DFT results

formula, functional, remark, total magnetic moment per atom [μB per atom], expt.
nitinol austenite, revTPSS, -, 0.00, -
orthorhombic chromium arsenide, rVV10, in its own antiferromagnetic order, 0.00, "CrAs (zincblende, F-43m): saturation moment per atom 1.5 μB (film, 300 K, epitaxial on GaAs(001), field in plane, SQUID magnetometry)"